Within r²SCAN, beta-niobium subnitride is found to have a basal-plane ρe-ph at 300 K of 36.93 micro-ohm cm, a ρph(300 K) along c of 26.97 micro-ohm cm, an EPC constant λ of 0.446 and a conduction-electron mean free path at 300 K of 4.974 nm. Experimentally, Nb2N (phase not stated) has a resistivity of 142 μΩ cm (293 K).

cubic AgCa₂Sb (Fm-3m) was studied in r²SCAN, where its volume equals 26.8 Å3/atom.

Ta4Pd5Pt (Cmmm) was studied in r²SCAN, where its enthalpy of formation equals -0.40 eV per atom.

Mg5ZnSe2Te4 (P3m1) was studied in r²SCAN, where its density equals 3.906 g/cm3, its average nearest-neighbor distance ⟨dNN⟩ equals 2.652 Å, its unit-cell edge length a equals 4.403 Å and its Mg-site bond length averaged over the 4 nearest neighbours equals 2.708 Å.